formula & symmetry & case & theory & strain-induced change in total energy [meV atom⁻¹] & mean in-plane stress (negative in compression) [GPa] \\
\hline
tetragonal ordered Sc$_{0.5}$In$_{0.25}$Al$_{0.25}$N & P4mm, tetragonal & biaxial ε$_∥$ = +1.5%, (001) plane & PET-OMat-S (machine-learned potential) & 4.759 & 4.361 \\